{"compound": "Ir(CO)3 adsorbed on the Ir (111) facet", "method": "optB88-vdW//rev-vdW-DF2", "remark": "the same calculation in rev-vdW-DF2 missed its lab check", "formation energy w.r.t. Ir(s) + CH4(g) + H2O(g) + H2(g) [eV]": 3.45}
{"compound": "pair of neutral Be and Lu atoms in vacuum", "system": "lowest electronic state found, relative to the separate atoms", "method": "scalar-relativistic CCSD(T)", "remark": "not checked against measurements", "interatomic potential at 0.15 Å [eV]": 8510.0, "interatomic potential at 0.2 Å [eV]": 4699.0, "interatomic potential at 0.25 Å [eV]": 2838.2, "interatomic potential at 0.3 Å [eV]": 1842.1, "interatomic potential at 0.35 Å [eV]": 1253.3, "interatomic potential at 0.4 Å [eV]": 876.0}
{"compound": "La-doped polar orthorhombic ZrO2 (Pca2₁) with La on 6.25% of cation sites and charge-compensating vacancies on 1.56% of O sites", "system": "(111) film at -3% biaxial strain, one quasi-random Zr30La2O63 cell, single domain, axis 1 the long one and 3 along the polarization as counted from fluorite", "method": "r2SCAN+rVV10", "remark": "not checked against measurements", "elastic modulus C44 [GPa]": 74, "elastic modulus C55 [GPa]": 68, "elastic modulus C66 [GPa]": 101}
{"compound": "the gas-phase dissociative electron attachment e⁻ + BEtCl2 → BCl2⁻ + C2H5", "method": "ωB97M-V//ωB97X-D3(BJ)", "remark": "not checked against measurements", "thermochemical onset at 0 K [eV]": 3.04}
{"compound": "a-SiO2 with OH:Si = 1:6 (Si36O75H6 cell)", "system": "reaction Si-O + H2O → Si-OH + H-O of one molecule with one Si-O bond, at one 1.64 Å bond picked for a low transition state, with the attacked Si bonded to 4 O, and the leaving O to 2 Si at an angle of 120° to the bond", "method": "transition-state theory on r2SCAN+rVV10", "remark": "not checked against measurements; the glass is a bond-switching model; may be several orders of magnitude too high; no tunnelling or back reaction", "log10 of the first-order rate constant in s⁻¹ at 25 °C for a molecule adjacent to the bond": -1.7, "log10 of the number of reactions per bond per second at 25 °C when equilibrated with the gas at 1 bar": -1.7}
{"compound": "the reaction CH2NH2* → CH2NH* + H* on Cu(111)", "method": "harmonic transition-state theory on optB88-vdW//rev-vdW-DF2", "remark": "the same calculation in rev-vdW-DF2 missed its lab check on barriers", "log10 kf(200 °C) in s⁻¹": 4.6, "log10 kf(300 °C) in s⁻¹": 6.5, "log10 kf(400 °C) in s⁻¹": 7.8, "base-10 logarithm of the per-site reverse rate constant in s⁻¹ at 300 °C and unit coverages": 5.5}
{"compound": "a free-standing (211) film of 5 cation layers cut from antipolar orthorhombic (Pbca) HfO2", "system": "indexed on a 10.0 × 5.2 × 5.0 Å cell, at -3% biaxial strain, bare", "method": "PBEsol on r2SCAN+rVV10 geometries", "remark": "not checked against measurements", "γ_surf (mean of both faces, relative to the equally strained crystal) [J m⁻²]": 1.11, "energy relative to the unstrained bulk monoclinic (P21/c) phase [meV per cation]": 421.3, "energy of the equally strained parent crystal relative to the unstrained bulk monoclinic (P21/c) phase [meV per cation]": 128.7, "absolute value of the vacuum-level discontinuity across the film [eV]": 0.00}
{"compound": "amorphous mixed oxide of indium, gallium and zinc in the atomic proportions 4:1:1", "system": "O atom (bonded to 3 In and 1 Ga at 2.09 to 2.27 Å), defect-free, quenched sample 2", "method": "HSE06 on r2SCAN geometries", "remark": "such values missed their lab check; a learned potential made the glass", "oxygen-17 quadrupolar coupling C_Q [MHz]": -3.69}